4-monolayer-thick WS2 film stacked AbA/BcB/CbC/BaB from bottom to top, atomic planes listed from the bottom, A/B/C for anions and a/b/c for cations / DFT-LDA (remark: not checked against measurements) / in-plane lattice parameter a constrained to the monolayer value 3.131 angstrom / dipole potential step (upper vacuum relative to lower vacuum) -159.3 mV / vertical electric polarisation P_2D (upwards taken as positive) -1.410 pC/m
CuInP2S6-type monolayer of CuInP2Se6, relaxed from a polar start, dipole pointing up / GGA-PBEsol (remark: not checked against measurements) / a-axis lattice constant 6.366 angstrom / thickness between the outermost atomic planes 3.48 angstrom / vertical electric polarisation P_2D (upwards taken as positive) 2.800 pC/m / vacuum-to-vacuum electrostatic potential step (top minus bottom) 0.316 V
3-layer stack of H-MoTe2 in AbA BcB AbA stacking, atomic planes listed from the bottom, A/B/C for anions and a/b/c for cations / rev-vdW-DF2 (remark: not checked against measurements) / in-plane lattice parameter a constrained to the monolayer value 3.523 angstrom / binding energy per pair of adjacent layers 22.73 meV/Å² / dipole potential step (upper vacuum relative to lower vacuum) 0.0 mV / vertical electric polarisation P_2D (upwards taken as positive) 0.000 pC/m
parallel bilayer of GaSe-type AlS on H-MoTe2 sliding from AbA BccB to AbA CaaC stacking, site letters run upward, cations lowercase and anions uppercase, layers constrained to equal in-plane lattice constants / DFT-LDA (remark: not checked against measurements) / a-axis lattice constant 3.489 angstrom / change in the electrostatic potential step (top vacuum minus bottom vacuum) -15.0 mV / switchable 2D sheet polarization (half the size of the change in dipole per area normal to the plane) 0.066 pC/m / sliding barrier (out of AbA BccB stacking) 20.85 meV per unit cell / sliding barrier per area (out of AbA BccB stacking) 1.979 meV/Å² / sliding barrier (out of AbA CaaC stacking) 8.96 meV per unit cell
1L-Ga2Se3 (α-In2Se3 type), biaxial strain of -2%, optimized from a polar starting geometry, lower metal four-coordinate and upper metal six-coordinate / r2SCAN meta-GGA (remark: not checked against measurements) / a-axis lattice constant 3.717 angstrom / thickness between the outermost atomic planes 6.35 angstrom / height of the middle anion above the metals' mean 0.353 Å / vertical electric polarisation P_2D (upwards taken as positive) -11.68 pC/m / vacuum-to-vacuum electrostatic potential step (top minus bottom) -1.320 V / mean in-plane 2D stress (positive if tensile) -3.00 N/m
a stack of WS2, MoS2 and WS2 (bottom to top) in AbA BaB AbA stacking, sites lettered from the bottom, anions in capitals, strained to a common lattice / r2SCAN+rVV10 (remark: not checked against measurements) / a-axis lattice constant 3.173 angstrom / in-plane biaxial strain of the WS2 layer -0.02 % / in-plane biaxial strain of the MoS2 layer 0.05 % / binding energy per pair of adjacent layers 22.35 meV/Å² / dipole potential step (upper vacuum relative to lower vacuum) 0.0 mV / vertical electric polarisation P_2D (upwards taken as positive) 0.000 pC/m
an antiparallel bilayer of ZrSe2 sliding from AbC AcB to AbC BaC stacking, under a vertical pressure of 1 GPa, sites lettered from the bottom, anions in capitals / DFT-LDA (remark: not checked against measurements) / in-plane lattice parameter a constrained to the monolayer value 3.709 angstrom / monolayer (1L) 2D stiffness C11 70.2 N/m / monolayer (1L) 2D stiffness C12 13.5 N/m
bilayer of α-In2Se3-type In2S3 (fourfold side down) sliding from AbBcA BcCaB to AbBcA CaAbC stacking, atomic planes listed from the bottom, A/B/C for anions and a/b/c for cations / DFT-LDA (remark: not checked against measurements; a layer's own planes slip at some shifts, so it may keep its form only by symmetry) / in-plane lattice parameter a constrained to the monolayer value 3.824 angstrom
a 6-layer stack of BN in Ab Bc Ab Bc Ab Bc stacking, sites lettered from the bottom, anions in capitals / r2SCAN+rVV10 / in-plane lattice parameter a constrained to the monolayer value 2.498 angstrom / dipole potential step (upper vacuum relative to lower vacuum) 116.4 mV / vertical electric polarisation P_2D (upwards taken as positive) 1.031 pC/m
5-layer stack of MoS2 in AbA CaC AbA BcB CaC stacking, atomic planes listed from the bottom, A/B/C for anions and a/b/c for cations / rev-vdW-DF2 (remark: not checked against measurements) / in-plane lattice parameter a constrained to the monolayer value 3.163 angstrom / binding energy per pair of adjacent layers 22.66 meV/Å² / dipole potential step (upper vacuum relative to lower vacuum) -126.2 mV / vertical electric polarisation P_2D (upwards taken as positive) -1.117 pC/m
5-layer stack of GaSe in AbbA BccB CaaC AbbA BccB stacking, atomic planes listed from the bottom, A/B/C for anions and a/b/c for cations / optB86b-vdW (remark: not checked against measurements) / in-plane lattice parameter a constrained to the monolayer value 3.773 angstrom / binding energy per pair of adjacent layers 18.74 meV/Å² / dipole potential step (upper vacuum relative to lower vacuum) -93.9 mV / vertical electric polarisation P_2D (upwards taken as positive) -0.831 pC/m
antiparallel-stacked PtSe2 bilayer (interlayer sliding, AbC AcB → AbC BaC), out-of-plane pressure of 4 GPa, stacking labeled bottom to top, anions in uppercase / DFT-LDA (remark: not checked against measurements) / in-plane lattice parameter a constrained to the monolayer value 3.679 angstrom / change in the electrostatic potential step (top vacuum minus bottom vacuum) -277.4 mV / switchable 2D sheet polarization (half the size of the change in dipole per area normal to the plane) 1.228 pC/m / sliding activation barrier Ea 73.03 meV per unit cell / activation energy per unit area for layer sliding 6.232 meV/Å² / peak shear stress between the layers 1456 MPa
untwisted (0°) bilayer InSe under in-plane interlayer translation from AbbA BccB to AbbA CaaC, out-of-plane pressure of 8 GPa, stacking labeled bottom to top, anions in uppercase / r2SCAN+rVV10 (remark: not checked against measurements) / in-plane lattice parameter a constrained to the monolayer value 4.005 angstrom / change in the electrostatic potential step (top vacuum minus bottom vacuum) 0.9 mV / switchable 2D sheet polarization (half the size of the change in dipole per area normal to the plane) 0.004 pC/m / sliding activation barrier Ea 108.93 meV per unit cell / activation energy per unit area for layer sliding 7.842 meV/Å² / peak shear stress between the layers 1746 MPa
single-layer GaSe topped by a parallel HfSe2 monolayer that slides to take the stacking sequence from AbbA BcA to AbbA CaB, site letters run upward, cations lowercase and anions uppercase, layers constrained to equal in-plane lattice constants / r2SCAN+rVV10 (remark: not checked against measurements) / a-axis lattice constant 3.750 angstrom / in-plane biaxial strain of the GaSe layer -0.03 % / in-plane biaxial strain of the HfSe2 layer 0.04 % / change in the electrostatic potential step (top vacuum minus bottom vacuum) 79.5 mV / switchable 2D sheet polarization (half the size of the change in dipole per area normal to the plane) 0.352 pC/m / interlayer binding energy (in AbbA BcA stacking) 16.20 meV/Å²
5-layer stack of WSe2 in AbA BcB AbA BaB CbC stacking, atomic planes listed from the bottom, A/B/C for anions and a/b/c for cations / DFT-LDA (remark: not checked against measurements) / in-plane lattice parameter a constrained to the monolayer value 3.252 angstrom / dipole potential step (upper vacuum relative to lower vacuum) 65.4 mV / vertical electric polarisation P_2D (upwards taken as positive) 0.579 pC/m
a 3-layer stack of MoSi2N4 in AbBcBbA CaAbAaC AcCbCcA stacking, sites lettered from the bottom, anions in capitals / optB86b-vdW (remark: not checked against measurements) / in-plane lattice parameter a constrained to the monolayer value 2.903 angstrom / binding energy per pair of adjacent layers 28.12 meV/Å² / dipole potential step (upper vacuum relative to lower vacuum) -137.2 mV / vertical electric polarisation P_2D (upwards taken as positive) -1.215 pC/m